Calculated properties

crystal; symmetry; case; method; remark; result
BiTe2Br4; #2; sheet, 1 layer thick; SCAN+rVV10; -; IP 6.82 eV
ErV2Ga4; I4/mmm; -; r²SCAN; -; magnetic moment 0.44 Bohr magnetons per atom
Cr2C; #166; -; HSE; -; calculated band gap Eg 0.00 eV
Ta4Rh3; #191; neutral interstitial nitrogen, supercell of 28 atoms; r²SCAN+D3(BJ)-ATM; doubtful: the average over energy may be far from the value at the Fermi level itself, and can even change the other way; density of states N(E) averaged over approximately EF ± 0.4 eV 0.619 states/eV per atom
TiPdAu; I4mm; (110) surface, 9.4 Å film; r²SCAN; -; work function 4.61 eV
TiMo2Mn; F-43m; neutral Ti-on-Mn antisite, 32-atom cell, from the pure elements; DFT-LDA; doubtful: it includes the strain energy of another functional's geometry; defect formation energy -0.23 eV
Y5CuTe4; I4/m; -; PET-OMat-S (machine-learned potential); -; "stiffness matrix element C44 16.04 GPa; ν (Hill average) 0.291; longitudinal sound velocity vl (polycrystalline) 3.869 km s⁻¹; polycrystalline shear wave velocity 2.099 km s⁻¹; Debye temperature derived from elastic moduli 228.4 K"
GeSi4C5; C2; Al substituting for Ge, 1 in 4; MS2; -; "calculated largest spacing between adjacent energy levels near the Fermi level 1.023 eV; calculated E_LUMO − E_HOMO 0.000 eV"
HfZrH4S4; C2/m; -; DFT-LDA; doubtful; mh* (harmonic average over directions) 0.341 m_0
CoCu2Al; #160; (11-20) face, 7.8 Å thick film; GGA-PBEsol; -; magnetic moment 0.26 Bohr magnetons per atom
CoNiCu6; #156; -; SevenNet-l3i5 (machine-learned potential); -; E_f 0.03 eV atom⁻¹
SrScIn; P4/nmm; (100) surface, 4.9 Å film; PET-OMAD-S (machine-learned potential); -; surface energy γ 0.76 J/m2
PdNi7Ge2Si6; #6; neutral nickel monovacancy (next to 4 Ni and 6 Si), supercell of 32 atoms; HSE; -; density of states N(E) averaged over approximately EF ± 0.4 eV 0.236 states/eV per atom
Ir2RhGa6; #164; silicon substituting for gallium (next to 4 Ir), site fraction 1/24; HSE; -; density of states N(E) averaged over approximately EF ± 0.4 eV 0.358 states/eV per atom
Mg3BN3; P4/mmm; Li substituting for Mg (4-fold site), 1 in 24; HSE; doubtful; "calculated largest spacing between adjacent energy levels near the Fermi level 1.010 eV; total spin moment per cell 0.000 μ_B; largest local magnetic moment (spin contribution) 0.000 μ_B"
Zn3Ga2Ge3N8; #81; phosphorus substituting for nitrogen (next to 1 Ga, 2 Ge and 1 Zn), site fraction 1/16; HSE; -; "calculated largest spacing between adjacent energy levels near the Fermi level 2.109 eV; calculated E_LUMO − E_HOMO 2.109 eV"
Ba2TlPCl2; #187; (11-20) face, 4.4 Å thick film; DFT-LDA; -; IP 3.24 eV
Na2Li2IrO4; #12; (0 0 1) face, 18.0 Å thick film; r²SCAN; -; work function 2.57 eV
MgCd2S2Te; #156; (11-20) face, 4.2 Å thick film; HSE; -; "mean nearest-neighbour distance 2.479 Å; extent of the slab's atomic coordinates along the surface normal 3.158 Å; minimum atomic pair distance r_min 2.363 Å"
CuMn2GeO6; #146; -; optPBE-vdW; -; magnetic moment 0.70 Bohr magnetons per atom
Zr3RuZn2; #164; gold substituting for zinc, site fraction 1/12; HSE; -; calculated E_LUMO − E_HOMO 0.000 eV
Y2C3N6; #12; -; HSE; -; "calculated largest spacing between adjacent energy levels near the Fermi level 3.570 eV; calculated E_LUMO − E_HOMO 3.570 eV"
Ti2WNi; #123; -; EAM (force field); without LO-TO splitting; top zone-centre optical mode 260 1/cm
Fe3Co6Ni4Pd2; #8; -; MACE-MPA-0 (machine-learned potential); -; "G_Hill 79.57 GPa; aggregate Young's modulus Y (VRH) 207.6 GPa; largest normal-mode wavenumber at the simulation cell's Brillouin-zone center 238.3 1/cm; ν (Hill average) 0.304; longitudinal sound velocity vl (polycrystalline) 5.599 km s⁻¹; polycrystalline shear wave velocity 2.970 km s⁻¹"